low-density amorphous InGaZnO4 (5.24 g/cm³), O atom (bonded to 2 In and 1 Ga at 1.82 to 2.24 Å), defect-free, melt-quenched sample 4 by LAK on r²SCAN geometries (remark: such values missed their lab check; a learned potential made the glass) => ¹⁷O quadrupolar coupling constant C_Q 4.83 MHz